DFT results

[r2SCAN meta-GGA] (0 0 1) CuSnSbSe3 surface (P2_1/m, monoclinic), t_film = 8.7 Å: IP = 4.65 eV
[rSCAN] Ta3NbC2N2 (P3m1, trigonal), neutral N vacancy (next to 1 Nb and 3 Ta), periodic cell with 32 atoms: mean density of states in a window of roughly ±0.4 eV centred on EF = 0.446 states/eV per atom
[vdW-DF3-opt1] Sc6Sb2P (P-62m, hexagonal): mean density of states in a window of roughly ±0.4 eV centred on EF = 1.229 states/eV per atom
[r2SCAN meta-GGA] BaCaLa2Rh (P2/m, monoclinic), Sc on the Ca site, substituted fraction x = 1/6: substitution energy E_sub = 0.26 eV
[r2SCAN meta-GGA] TiNb2N3 (P-6m2, hexagonal), H on the N site (site 2 of 3), x_H = 5.56%: lattice constant a = 2.965 Å, unit cell dimension c = 16.23 Å, average distance from the impurity site to the 6 nearest atoms = 2.207 Å, volume change per atom = -0.005 %
[rVV10] HgPH3 (P2_1/m, monoclinic), ultrathin sheet, layer count 2: cleaving energy = 0.30 J/m2
[DFT (PBEsol)] (1 1 0) half-Heusler HfRuSb surface, t_film = 17.7 Å: work function φ = 4.13 eV
[DFT (PBEsol)] (0001) Ni3Sn surface (P6_3/mmc, hexagonal), t_film = 4.2 Å: surface energy per unit area = 1.63 J/m2
[DFT (PBEsol)] WSi2 (Cmcm): mean density of states in a window of roughly ±0.4 eV centred on EF = 0.360 states/eV per atom
[HSE06 hybrid DFT] SrCa2Ga2 (P4/mbm): mean density of states in a window of roughly ±0.4 eV centred on EF = 0.570 states/eV per atom
[DFT (PBEsol)] Fe3Co2Ni7 (C2, monoclinic): calculated energy gap = 0.00 eV
[BEEF-vdW] IrCo4Ni (C2, monoclinic): magnetic moment = 1.30 Bohr magnetons per atom